DFT results

According to LDA, Co6HfSi2Ge4 (space group P-6m2) has a density of electronic states g(E) within roughly 0.4 eV on either side of the Fermi level of 0.647 states/eV per atom.

At the PBEsol level, WNi (space group P4/mmm) (-3.6% biaxial strain in the (001) plane, other dimensions held) (remark: without LO-TO splitting) shows a top zone-centre optical mode of 281 1/cm.

According to HSEsol, HfGeTi2O8 (space group Pmm2) has a calculated minimum vertical band gap of 3.828 eV.

At the PBE+D3(BJ) level, zirconium diselenide (space group P42/nmc) shows a formation enthalpy of -1.10 eV/atom.

According to PBEsol, LuCsF4 (space group R-3m) (remark: doubtful) has an average nearest-neighbor distance ⟨d_NN⟩ of 2.284 Å and a lattice parameter a of 3.920 Å.

According to rev-vdW-DF2, PbCsFBr2 (space group P4/mmm) (-2.25% uniaxial strain along [110]) has a hole effective mass (harmonic mean over directions) of 0.218 m₀, a strain energy per atom of 0.937 meV/atom and a σ_uniaxial (tensile > 0) of -0.367 GPa.

According to PBE, VTaO5 (space group Pm) has a formation enthalpy of -2.42 eV/atom.

According to PBEsol, SiWO5 (space group I4mm) (remark: without LO-TO splitting) has a top zone-centre optical mode of 1084 1/cm.